| Compound | Symmetry | System | Theory | Workfunction [eV] |
|---|---|---|---|---|
| PdPt3Ge2 | Pmc21, no. 26 | (010) surface, 15.2 Å film | HSE06 | 4.8 |